Calculated properties

dissociative attachment process e + CH₂ClI → H⁻ + CHClI in the gas phase by ωB97M-V//ωB97X-D3(BJ) (remark: not checked against measurements) -> thermodynamic threshold (T = 0 K) 3.31 eV
gas-phase dissociative electron attachment e⁻ + ZrCl3(NHtBu) → ZrCl2(NHtBu) + Cl⁻ by ωB97M-V//ωB97X-D3(BJ) (remark: not checked against measurements) -> thermodynamic threshold (T = 0 K) 1.43 eV
Cl⁻ + SbF⁺ ion-pair channel of gas-phase SbFCl under electron impact by r2SCAN-D4//ωB97X-D3(BJ) (remark: not checked against measurements) -> thermodynamic threshold (T = 0 K) 8.56 eV
the gas-phase dissociative ionization e⁻ + Nb(NEt2)3 → Nb(NEt2)2 + NEt2⁺ (rearranged) + 2 e⁻ by ωB97M-V//ωB97X-D3(BJ) (remark: not checked against measurements) -> thermodynamic threshold (T = 0 K) 8.40 eV
the gas-phase dissociative ionization e⁻ + PHMe → PH⁺ + CH3 + 2 e⁻ by PBE0-D3(BJ)//ωB97X-D3(BJ) (remark: not checked against measurements) -> thermodynamic threshold (T = 0 K) 13.12 eV
gas-phase dissociative electron attachment e⁻ + GeH2Me2 → GeHMe2 + H⁻ by B2GP-PLYP-D3(BJ)//ωB97X-D3(BJ) (remark: not checked against measurements) -> thermodynamic threshold (T = 0 K) 3.04 eV
gas-phase dissociative ionization e⁻ + Si(OH)2(OEt) → Si(OH)2⁺ + OEt + 2 e⁻ by r2SCAN-D4//ωB97X-D3(BJ) (remark: not checked against measurements; a structure keeps a stray imaginary mode) -> thermodynamic threshold (T = 0 K) 11.70 eV
dissociative attachment process e + YCl₃(PH₃) → Cl⁻ + YCl₂(PH₃) in the gas phase by r2SCAN-D4//ωB97X-D3(BJ) (remark: not checked against measurements) -> thermodynamic threshold (T = 0 K) 2.02 eV
the gas-phase dissociative ionization e⁻ + GaH(OEt) → GaH⁺ + OEt + 2 e⁻ by B2GP-PLYP-D3(BJ)//ωB97X-D3(BJ) (remark: not checked against measurements; a structure keeps a stray imaginary mode) -> thermodynamic threshold (T = 0 K) 10.77 eV
TaH₂Cl₂⁺ + Cl + 2e⁻ channel in electron ionization of gaseous TaH₂Cl₃ by r2SCAN-D4//ωB97X-D3(BJ) (remark: not checked against measurements) -> thermodynamic threshold (T = 0 K) 11.98 eV
the gas-phase dissociative ionization e⁻ + SnHF2 → SnF2⁺ + H + 2 e⁻ by ωB97M-V//ωB97X-D3(BJ) (remark: not checked against measurements) -> thermodynamic threshold (T = 0 K) 11.86 eV
dissociative ionization of gaseous CH₂(SiH₃)₂ into SiH₃CH₂SiH₂ + H⁺ + 2 e⁻ by electron impact, parent molecule: 1,3-disilapropane by r2SCAN-D4//ωB97X-D3(BJ) (remark: not checked against measurements) -> thermodynamic threshold (T = 0 K) 17.31 eV
the gas-phase dissociative electron attachment e⁻ + SiCl(OMe) → Si(OMe) + Cl⁻ by r2SCAN-D4//ωB97X-D3(BJ) (remark: not checked against measurements) -> thermodynamic threshold (T = 0 K) 1.06 eV
the gas-phase dissociative ionization e⁻ + Au(N2) → Au + N2⁺ + 2 e⁻ by CCSD(T)//ωB97X-D3(BJ) (remark: not checked against measurements) -> thermodynamic threshold (T = 0 K) 15.57 eV
H⁻ + Mo(CO)₅⁺ ion-pair channel of gas-phase MoH(CO)₅ under electron impact by r2SCAN-D4//ωB97X-D3(BJ) (remark: not checked against measurements) -> thermodynamic threshold (T = 0 K) 9.31 eV
gas-phase ion-pair formation e⁻ + SiH3(NEtMe) → SiH2(NEtMe)⁺ + H⁻ + e⁻ by r2SCAN-D4//ωB97X-D3(BJ) (remark: not checked against measurements) -> thermodynamic threshold (T = 0 K) 9.21 eV
the gas-phase dissociative ionization e⁻ + TaCl2Br3 → TaClBr3 + Cl⁺ + 2 e⁻ by PBE0-D3(BJ)//ωB97X-D3(BJ) (remark: not checked against measurements) -> thermodynamic threshold (T = 0 K) 16.54 eV
dissociative ionization of gaseous InH₂(PH₃) into InH(PH₃) + H⁺ + 2 e⁻ by electron impact by ωB97M-V//ωB97X-D3(BJ) (remark: not checked against measurements) -> thermodynamic threshold (T = 0 K) 15.04 eV
gas-phase DEA channel As(SH)₂ + e⁻ → As(SH)⁻ + SH by PBE0-D3(BJ)//ωB97X-D3(BJ) (remark: not checked against measurements) -> thermodynamic threshold (T = 0 K) 1.31 eV
gas-phase dissociative electron attachment e⁻ + GaMe(Me-amd) → Ga(Me-amd)⁻ (rearranged) + CH3, Me-amd: N,N'-dimethylacetamidinato by PBE0-D3(BJ)//ωB97X-D3(BJ) (remark: not checked against measurements) -> thermodynamic threshold (T = 0 K) 1.47 eV
gas-phase dissociative ionization e⁻ + InBr3(py) → InBr3 + pyridine⁺ + 2 e⁻, py: pyridine by B2GP-PLYP-D3(BJ)//ωB97X-D3(BJ) (remark: not checked against measurements) -> thermodynamic threshold (T = 0 K) 10.54 eV
ReF₂⁺ + O + 2e⁻ channel in electron ionization of gaseous ReOF₂ by PBE0-D3(BJ)//ωB97X-D3(BJ) (remark: not checked against measurements) -> thermodynamic threshold (T = 0 K) 15.68 eV
the gas-phase dissociative ionization e⁻ + TaF(OH) → Ta(OH) + F⁺ + 2 e⁻ by CCSD(T)//ωB97X-D3(BJ) (remark: not checked against measurements; a ground state's spin is unsure; spin-contaminated) -> thermodynamic threshold (T = 0 K) 23.93 eV
F⁻ + Ge(NH₂)₃⁺ ion-pair channel of gas-phase GeF(NH₂)₃ under electron impact by ωB97M-V//ωB97X-D3(BJ) (remark: not checked against measurements) -> thermodynamic threshold (T = 0 K) 8.30 eV